{"compound": "monoclinic CGeRb₄S₂Si₂", "space_group": "Cm", "system": "+1.6% strain applied along the [100] axis", "method": "GLLB-SC", "remark": "doubtful", "hole eff. mass (directional harmonic avg.) [m_0]": 2.084}
{"compound": "spinel CdS₄Y₂", "space_group": "Fd3̄m", "method": "r²SCAN+D3(BJ)-ATM", "hole eff. mass (directional harmonic avg.) [m_0]": 0.564}